| compound | space group | method | remark | enthalpy of mixing ΔH_mix from the Pmmn end members CSi3 and CGe3 [meV atom⁻¹] |
|---|---|---|---|---|
| CGeSi2 | Pmn21 | WC | doubtful: it includes the strain energy of another functional's geometry | 10.69 |